Computed values

Pd substituting for Bi (6-fold site) in BiO2 (P-1) (1 in 12) was studied in CAM-B3LYP (remark: doubtful), where its calculated widest gap near the Fermi level equals 2.073 eV. In experiments on undoped BiO2 (monoclinic, C2/c), the optical gap is 2.0 eV (powder, UV-Vis diffuse reflectance).